## trigonal KZnCrCl₆ in No. 163
HSE06 results
calculated min. direct gap: 4.20 eV

## monoclinic PaI₃Cl in No. 12
HSE06 results
calculated min. direct gap: 2.89 eV

## monoclinic CsCoScCl₆ in No. 5
r2SCAN+U+rVV10 results
calculated min. direct gap: 3.55 eV

## orthorhombic SrRhH₅ in No. 57
r2SCAN results
calculated min. direct gap: 2.19 eV